Simulation summary

Within transition-state theory on ωB97M-V//r2SCAN+rVV10, H2O adsorbed on a full inhibitor layer of butylamine (bound by BuNH2 + OH* → C4H10N* + H2O; 4.2 per nm²) on amorphous HfO<sub>2</sub> with 6.7 OH/nm² (1.19 nm² supercell) (remark: r2SCAN+rVV10 missed its lab check on layers' densities and losses; one patch of a glass that a learned potential made) is found to have a Arrhenius activation energy of molecular desorption (250 °C) of 0.68 eV, a log10 of the rate constant of molecular desorption in s⁻¹ (150 °C) of 8.8, a log10 of the rate constant of molecular desorption in s⁻¹ (250 °C) of 10.4, a log10 of the rate constant of molecular desorption in s⁻¹ (350 °C) of 11.4 and a log10 of the rate constant of molecular desorption in s⁻¹ (450 °C) of 12.2.